Calculated properties

Formula, System, Method, Remark, ΔE to the non-interacting products (reaction energy) [eV], Reaction energy with products still adsorbed [eV], Desorption energy of the gaseous product [eV]
otherwise uncovered (110) surface of GaAs, "reaction H* + H* → H2(g) (recombinative desorption) at two bonded surface atoms (In-H and As-H), 1.35 nm² cell", r2SCAN+rVV10, not checked against measurements, -0.01, -0.10, 0.09